First-principles data

- L12 Al3Sc, tantalum substitutional on scandium (Ta_{Sc}): DFT (PBEsol) (remark: not checked against measurements) change in formation energy at a hydrostatic volume change of -1.5% -58 meV, change in formation energy at a hydrostatic volume change of +1.5% 58 meV, change in formation energy at -2% biaxial strain in the (001) plane -134 meV, change in formation energy at +2% biaxial strain in the (001) plane 108 meV, change in formation energy at -1% strain under uniaxial stress along [100] -27 meV, change in formation energy at +1% strain under uniaxial stress along [100] 22 meV
- N atom transfer from adsorbed CH3C(CH2)N to the Al-terminated θ-CuAl2(001) surface, leaving CH3CCH2*: harmonic transition-state theory on optB88-vdW//rev-vdW-DF2 (remark: the same calculation in rev-vdW-DF2 missed its lab check on barriers) log10 of the forward rate constant in s⁻¹ (200 °C) 3.2, log10 of the forward rate constant in s⁻¹ (300 °C) 4.9, log10 of the forward rate constant in s⁻¹ (400 °C) 6.0, log10 of the backward rate constant in s⁻¹ (300 °C, per site at unit coverages) -0.6
- CdTe [No. 216], tensile loading in the [100] direction, uniaxial stress state: r2SCAN meta-GGA (remark: not checked against measurements; approximate; only a few wavevectors were tested) true stress at the first instability (an elastic one) 10.7 GPa, engineering tensile strain at the first instability 30.0 %
- MFM capacitor at V = 0 (film: Pca21 ZrO2 (001), both electrodes: Re (0001)), 8 cation planes thick, hcp Re strained to fit the film, abrupt single-domain model, polarization counted from cubic fluorite, planes counted from the interface that the polarization points away from: r2SCAN+rVV10 (remark: not checked against measurements; the electrode is strained by up to 6.0%) density of states at the Fermi level in cation plane 7 0.0049 per eV per cation, density of states at the Fermi level in cation plane 8 0.10 per eV per cation
- the gas-phase reaction Al(dmap)I2 → Al(CH3N(CH2)CH2CH(CH3)O)I + HI, dmap: 1-dimethylamino-2-propoxide: PBE0-D3(BJ) (remark: the same calculation in ωB97M-V missed its lab check on main-group barriers; the saddle lies below the separated products; a bond opens before this saddle, over an unknown barrier) activation enthalpy at 298 K (one step) 263.3 kJ/mol, activation entropy at 298 K and 1 bar (one step) -4 J/(mol K)
- a-InGaZnO4 (cooling rate 3 K/ps), O atom (bonded to 2 In and 2 Zn; 2.86 Å from the defect) at an O vacancy (charge 0; the missing O was bonded to 3 In and 1 Zn; nearest metals Zn at 1.7 Å, In at 1.8 Å, In at 2.6 Å, In at 3.1 Å and In at 3.3 Å): r2SCAN meta-GGA (remark: such values missed their lab check; a learned potential made the glass) quadrupole coupling C_Q of ¹⁷O 2.66 MHz, field-gradient asymmetry η 0.75
- homogeneous gas reaction SiHCl3 + H → SiCl3 + H2 (abstraction by H): transition-state theory with Eckart tunneling on CCSD(T)//ωB97X-D3(BJ) (remark: this method's rates of abstraction were about tenfold off measurements) log10 of the rate constant in cm³ molecule⁻¹ s⁻¹ (100 °C, high-pressure limit) -12.9, log10 of the rate constant in cm³ molecule⁻¹ s⁻¹ (200 °C, high-pressure limit) -12.4, log10 of the rate constant in cm³ molecule⁻¹ s⁻¹ (300 °C, high-pressure limit) -12.0, log10 of the rate constant in cm³ molecule⁻¹ s⁻¹ (400 °C, high-pressure limit) -11.7
- non-crystalline In-Zn oxide of metal composition In:Zn = 1:5, Zn atom (bonded to 4 O; 3.95 Å from the defect) at an O vacancy holding one H (charge -1; as H on metal; the missing O was bonded to 4 Zn; nearest metals Zn at 1.8 Å, Zn at 1.9 Å, Zn at 2.2 Å, Zn at 2.8 Å and Zn at 3.4 Å): r2SCAN meta-GGA (remark: not checked against measurements; a learned potential made the glass; it may ionize in a larger cell; metals trap two of the electrons, and in HSE06 such forms are almost never as stable as charge +1; without the cell's charged background, about 0.2 eV higher per unit of positive charge; with the core hole its sign may differ) initial-state Zn 1s binding-energy shift (relative to its element's mean in the defect-free film) 0.10 eV, initial-state Zn 1s binding-energy shift (relative to the same atom without the defect) -0.11 eV
- the reaction C2H5* → C2H4* + H* on Al/Ni-terminated NiAl(110): rev-vdW-DF2 (remark: not checked against measurements) reaction energy (each species adsorbed separately) 0.06 eV
- bixbyite Y2O3, nitrogen–hafnium complex (N_{O}–Hf_{Y}), q = +1, point group C1: PBEsol at r2SCAN's lattice bond length N-Hf (at the defect) 2.128 Å
- clean Si(111)-2×2 with adatoms, band of the bend of SiH bonded to four Si (2 modes per cell) at the reacting site after the step BH3(g) → BH2* + H* (at an adatom and the nearest rest atom (bare Si and bare Si)), 1.5 nm² supercell: rev-vdW-DF2 (remark: the product may have lower forms) harmonic wavenumber (intensity-weighted mean) 543 cm-1
- Cu [No. 225]: r2SCAN meta-GGA (remark: not checked against measurements) bulk ballistic conductance per area at 300 K (along [001]) 1.11 ×10¹⁵ S/m²
- hydroxylated monoclinic HfO2(-111), with 2.3 terminal OH and 2.3 bridging OH per nm², C atom (in C6H6N; bonded to H and 2 C; one of 5 alike) of the adsorbed product of the step OH* + aniline → NHPh* + H2O, coverage 0.76 per nm²: r2SCAN ΔSCF on r2SCAN+rVV10 geometries (remark: its lab check passed, but had no case like this; the product may have lower forms) core-level C 1s binding energy (from the vacuum level of the adsorbate-free surface, calibrated to one measured line) 289.23 eV
- non-crystalline Ga-Zn oxide of metal composition Ga:Zn = 1:2, Ga atom (bonded to 4 O; 3.54 Å from the defect) at an O vacancy (charge +2; the missing O was bonded to 2 Ga and 2 Zn; nearest metals Ga at 2.1 Å, Zn at 2.4 Å, Zn at 2.8 Å, Ga at 3.0 Å and Zn at 3.4 Å): LAK on r2SCAN geometries (remark: such values missed their lab check; a learned potential made the glass; includes a lasting rearrangement of the glass) quadrupole coupling C_Q of ⁷¹Ga 17.9 MHz
- adsorbed Nb(CH3)3Cl2 + adsorbed Si → adsorbed Nb(CH3)3Cl + adsorbed SiCl on Si-terminated NbSi2(10-12): r2SCAN+rVV10//rev-vdW-DF2 (remark: this method puts whole depositions too far uphill) reaction energy (each species adsorbed separately) -0.70 eV
- the gas-phase dissociative ionization e⁻ + Sn(CF3) → Sn + CF3⁺ + 2 e⁻: r2SCAN-D4//ωB97X-D3(BJ) (remark: not checked against measurements; an atom's spin-orbit lowering may be too small) thermochemical threshold energy at 0 K 11.28 eV